Calculated properties

wurtzite AlN, Al monovacancy next to an interstitial H atom, lowest-energy configuration for each charge state by r2SCAN (remark: the spin is unsure; not checked against measurements) -> lowest principal elastic dipole moment at charge 0 (positive sign: defect expands the lattice) 3.3 eV, second-largest principal component of the elastic dipole tensor for charge state 0 (positive if the defect expands the lattice) 3.6 eV, P1 in the 0 charge state (elastic dipole principal values ordered P1 ≥ P2 ≥ P3, positive for dilatation of the crystal) 6.1 eV
Hf1 O4 Zr1 (Pc), interstitial N atom, polar orthorhombic phase, Hf and Zr in alternate (001) planes, charge +2, spin 1/2, about C1 symmetry, nucleus: Zr with 6 O at 2.06 to 2.25 Å and 1 N at 2.16 Å, 2.16 Å from the atom with the most spin by PBEsol on HSE06 geometries (remark: the isotropic part lacks core polarization) -> ⁹¹Zr anisotropic hyperfine coupling constant b (A∥ = a + 2b) -0.67 MHz
gaseous SbFBr2, name: dibromofluoroantimony by ωB97M-V//ωB97X-D3(BJ) (remark: not checked against measurements) -> vertical ionization energy 10.38 eV, adiabatic ionization energy 10.10 eV, EA_vert 0.53 eV, AEA 1.91 eV, VDE (anion) 3.69 eV
single gas-phase pair of neutral V and Kr atoms, lowest-energy state found, classical scattering from the repulsive branch, as a function of c.m. collision energy by scalar-relativistic PBE0 (remark: not checked against measurements) -> σm at 100 eV 4.12 Å², σm at 300 eV 2.47 Å², σm at 1000 eV 1.26 Å², σm at 3000 eV 0.615 Å²
ionization equilibrium [Ru(OH)(H2O)5]⁺ ⇌ H⁺ + [Ru(OH)2(H2O)4] in aqueous media by ωB97M-V/SMD//B3LYP-D4 with 12 explicit outer waters plus a DLPNO-CCSD(T) correction found without them (remark: the same calculation in ωB97M-V/SMD missed its lab check; the method's mean absolute error on like measurements is 1.9 log units) -> pK_a at 25 °C 10.8
an isolated pair of neutral Ar and Se atoms, lowest electronic state found by scalar-relativistic r²SCAN -> E_HOMO at R = 0.5 Å -3.94 eV, E_HOMO at R = 0.6 Å -3.92 eV, E_HOMO at R = 0.7 Å -3.37 eV, E_HOMO at R = 0.8 Å -3.86 eV, E_HOMO at R = 0.9 Å -3.95 eV, E_HOMO at R = 1 Å -4.04 eV
diamond cubic Si (Fd-3m), substitutional Mo, charge 0, spin 1, about Td symmetry, nucleus: Si with 4 Si at 2.35 to 2.36 Å, 3.89 Å from the atom with the most spin, mean of 12 alike by DD-PBE0 on HSE06 geometries (remark: the isotropic part lacks core polarization) -> ²⁹Si isotropic hyperfine coupling constant -15.3 MHz, silicon-29 dipolar hyperfine coupling constant (A∥ − A_iso)/2 -1.04 MHz
a free-standing (-111) film of 2 cation layers cut from monoclinic (P21/c) ZrO2, with 4 × (O replaced by 2 F) on each face per 44 Å² cell by r²SCAN+rVV10 (remark: not checked against measurements; it may have no barrier to the lower form; only metastable) -> mean bond length of F bound to 1 cation (at the face with the lower vacuum level) 1.88 Å, mean Bader charge of F bound to 1 cation (at the face with the lower vacuum level) -0.64 e, average bond length d_avg of F coordinated to 2 metal atoms at the surface with lower E_vac 2.15 angstrom, mean Bader charge on F atoms coordinated by 2 cations on the lower-vacuum-level face -0.73 e, average bond length d_avg of F coordinated to 3 metal atoms at the surface with lower E_vac 2.26 angstrom, mean Bader charge on F atoms coordinated by 3 cations on the lower-vacuum-level face -0.77 e
amorphous SiO2 on amorphous InGaZnO4 (model 2), In atom (bonded to 5 O at 2.04 to 2.22 Å; 0.2 Å into the amorphous SiO2 from the interface) in a stack by HSE06 (remark: one small model of the interface) -> ground-state intrinsic atomic orbital (IAO) charge on the indium atom 1.30 e
amorphous Ta2O5 with 4.7 OH per nm², reaction O-H* + Ru(PhEt)(Et-chd) → O-Ru(Et-chd)(PhEt·H)* (Ru(PhEt)(Et-chd) = (1-ethyl-1,4-cyclohexadiene)(ethylbenzene)ruthenium), 1.27 nm² cell, gas at 10 Pa by transition-state theory on rev-vdW-DF2//r²SCAN+rVV10 (remark: this method missed its lab check on sticking probabilities; a lower path may exist; one patch of a glass that a learned potential made; the path runs on past a lower product; the product can fall back, so it assumes a further step that takes 1 s; the slab has a lower form; with estimated vibrations) -> log10 of the net rate per site in s⁻¹ at 150 °C, ignoring competing reactions -9.7, log10 of the net rate per site in s⁻¹ at 250 °C, ignoring competing reactions -10.9, log10 of the net rate per site in s⁻¹ at 350 °C, ignoring competing reactions -11.7, log10 of the net rate per site in s⁻¹ at 450 °C, ignoring competing reactions -12.2
SrTiO3 perovskite (1 Y replacing Ti, 1 H interstitial, 8-f.u. cell), lowest-energy configuration found, zero stress, space group P1, pseudocubic axes with a ≤ b ≤ c by r²SCAN+rVV10 (remark: not checked against measurements; omits the quantum motion that keeps real SrTiO3 non-polar; includes local shifts around the defects) -> average polar displacement of Ti along a 0.061 angstrom, avg. Ti polar shift ∥ b 0.034 angstrom, average polar displacement of Ti along c 0.141 angstrom
cubic SrTiO3 (Pm-3m), Ru on Ti's site, with the pure elements as reservoirs by rev-vdW-DF2 with HSE06 band edges (remark: not checked against measurements) -> defect formation energy at mid-gap 6.51 eV, defect charge state q (EF at midgap) 1 e
the gas-phase reaction MoF5(SMe) → MoF5 + SMe by CCSD(T)//PBE0-D3(BJ) (remark: not checked against measurements) -> BDE_298 133.6 kJ mol⁻¹
reaction Rh(acac)(cod)* → Rh(cod)* + acac* on Rh(111) precovered with 5.7 NH per nm², 1.57 nm² cell, acac: acetylacetonate, cod: 1,5-cyclooctadiene by r²SCAN+rVV10//rev-vdW-DF2 (remark: the same calculation in rev-vdW-DF2 missed its lab check on clean surfaces' barriers; the slab's lower magnetic state isn't used; it binds differently on the clean surface; the clean surface's value is doubtful) -> ETS(covered) − ETS(clean), both relative to the gas phase 2.02 eV
single gas-phase pair of neutral S and Sc atoms, lowest potential curve found, separated-atom asymptote set to zero by scalar-relativistic CCSD(T) (remark: not checked against measurements) -> potential energy of interaction with the atoms 2 Å apart -4.247 eV
Ru(0001) (clean surface), TiCl4 adsorbed on a full inhibitor layer of bis(dimethylamino)dimethylsilane (bound by SiMe2(NMe2)2 → SiC6H17N2* + ½ H2; 1.9 per nm²), less one molecule per cell,, in-plane cell area 1.57 nm² by r²SCAN+rVV10 (remark: not checked against measurements) -> adsorption energy for molecular (undissociated) adsorption, negative if favourable -3.52 eV